| Formula | Symmetry | Case | Method | Remark | Result |
|---|---|---|---|---|---|
| theta-Al2O3 | C2/m | F on O's site next to F on O's site, charge +1, spin 1/2, on the O site with 3 Al at a mean 1.83 Å and the O site with 3 Al at a mean 1.79 Å, about C1 symmetry, nucleus: Al with 2 O at 1.76 to 1.77 Å and 2 F at 1.85 to 1.90 Å, with the most spin | DD-PBE0 on HSE06 geometries | this charge is never the stable one | ²⁷Al quadrupolar coupling constant 18.4 MHz; integrated spin magnetization in the atom's Voronoi volume 0.331 electrons |
| wurtzite AlN | P63mc | Be on Al's site next to Y on Al's site, charge 0, spin 1/2, about C1 symmetry, nucleus: Al with 4 N at 1.85 to 1.92 Å, 1.92 Å from the atom with the most spin | DFT-HSE06 | - | ²⁷Al quadrupolar coupling constant -5.80 MHz; asymmetry of the EFG tensor 0.72; integrated spin magnetization in the atom's Voronoi volume -0.003 electrons; s-orbital spin population in the atom's PAW sphere -0.003 electrons; integrated p spin density inside the atomic PAW sphere -0.005 electrons; atomic d spin population ρd (PAW sphere) 0.003 electrons |
| hexagonal La2O3 | P-3m1 | Al on La's site next to Y on La's site, charge +1, spin 1/2, about C1 symmetry, nucleus: Al with 4 O at 1.80 to 1.81 Å, part of the defect, 3.58 Å from the atom with the most spin | DFT-HSE06 | a lower, rearranged state exists | ²⁷Al quadrupolar coupling constant 8.41 MHz; asymmetry of the EFG tensor 0.17; integrated spin magnetization in the atom's Voronoi volume -0.001 electrons |
| ZrHfO4 | Pc | aluminum-gallium pair (AlHf–GaHf), polar orthorhombic phase, Hf and Zr in alternate (001) planes, charge -1, spin 1/2, about C1 symmetry, nucleus: Al with 6 O at 1.85 to 2.04 Å, part of the defect, 1.85 Å from the atom with the most spin | r²SCAN on HSE06 geometries | this charge is never the stable one | ²⁷Al quadrupolar coupling constant -6.08 MHz; integrated spin magnetization in the atom's Voronoi volume -0.009 electrons |
| cubic C | Fd-3m | aluminum-vacancy complex (AlC–VC), charge -2, spin 1/2, about C2h symmetry, nucleus: Al with 6 C at 2.00 to 2.02 Å, part of the defect, 2.02 Å from the atom with the most spin | r²SCAN on HSE06 geometries | - | ²⁷Al quadrupolar coupling constant -3.11 MHz; integrated spin magnetization in the atom's Voronoi volume 0.024 electrons |